DFT results

With r²SCAN, we obtain for the (001) facet of CuPt2Zr (#59) a r²SCAN adsorption energy of H2O of -0.63 eV, a r²SCAN adsorption energy of NH3 of -0.90 eV and a ΔEad(H2O) − ΔEad(NH3) from DFT with r²SCAN of 0.27 eV. Calculations on ordered KGa0.5Al0.5O2 (#5) with HSE yield a calculated bandgap of 5.0 eV. Calculations on Gd3NTe3 (Cmce) with r2SCAN+rVV10 yield a magnetization M of 0.0 μB/atom. Calculations on Sr23HgSi8O40 (P2) with r²SCAN yield a B0 of 60 GPa. Calculations on GeTe4Zn2 (#121) with r2SCAN+rVV10 yield a B0 of 35 GPa. Calculations on Cd31CmPTe23S8 (#8) with r2SCAN+rVV10 yield a formation energy per atom of -0.6 eV/atom. Calculations on ordered Rb1.5K0.5TeO3 (#147) with r2SCAN+rVV10 yield a CBM effective mass of 1.32 m_0. With r²SCAN, we obtain for Hf5O2 (#15) an average volume per atom of 16 Å3/atom. With r2SCAN+U, at the ground state's structure, we obtain for ordered LiSrGa0.75Al0.25N2 (#6) an estimated depth of the Ce³⁺ 5d level below the conduction band edge of 0.55 eV. With a calculation of effective masses (r2SCAN on HSE06's structure, without spin-orbit coupling), we obtain for BN (boron nitride) (#194) a splitting between the spin-up and spin-down conduction band minima of 0.00 eV, a CB to CB+1 separation ΔE at the CBM k-point of 3.81 eV, a closest approach in energy of the top valence band to the next lower band around the VBM of 0.00 eV, a mh* along the lightest direction of 0.79 m_0, a mh* along the heaviest direction of 24.87 m_0 and a splitting between the spin-up and spin-down valence band maxima of 0.00 eV. Calculations on AsK3O3 (#198) with derived from HSE06, and from the study of self-trapping (r2SCAN+rVV10, with the carrier's self-interaction removed), with any spin-orbit correction yield a calculated band gap (including any spin-orbit correction) minus the self-trapped hole level depth of 2.87 eV. Calculations on the (210) surface of Ca3NTe (Pm-3m) with r²SCAN yield an E_vac − EF of 2.9 eV. Calculations on neutral V_Pb in ordered K1.75Li0.25Pb2O3 (#1) (Pb-rich) with r²SCAN yield an energy of formation of 2.8 eV. With r²SCAN, we obtain for CsTa3W6Si18N36 (P-6m2) a B0 of 75 GPa. Calculations on Tm16SbTe26 (C2) with r2SCAN+rVV10 (remark: 4f moments left out) yield a magnetization M of 0.0 μB/atom. With r²SCAN, we obtain for the (010) surface of Zr5Pt2In4 (Pbam) an E_vac − EF of 4.1 eV. Calculations on CaGaNi (#129) with r²SCAN yield a magnetization M of 0.0 μB/atom. With r2SCAN+rVV10, we obtain for the (10-10) facet of Ba5Bi3 (#193) (remark: may be polar) a surface energy per unit area of 0.6 J/m^2. With r2SCANh, we obtain for BiO40Ta7TcV7 (#8) a ρ of 4.70 g/cm3 and a signed distance to the hull of all other phases (positive above) of 36 meV atom⁻¹. Calculations on Pb2MoTe2F26 (P-1) with r2SCAN+rVV10 yield a magnetization M of 0.0 μB/atom. Calculations on the (110) surface of Ni2MnIn (Fm-3m) with r²SCAN yield an E_vac − EF of 4.5 eV. With r²SCAN, we obtain for BaMgO2 (#152) a B0 of 86 GPa. With r²SCAN, we obtain for KMg2O24Si8V4 (#10) a calculated bandgap of 0.0 eV. Calculations on 2H-vanadium ditelluride (#194) with r2SCAN+rVV10 yield a ρ of 6.47 g/cm3, a signed distance to the hull of all other phases (positive above) of 136 meV atom⁻¹ and a cohesion energy of 3.72 eV/atom.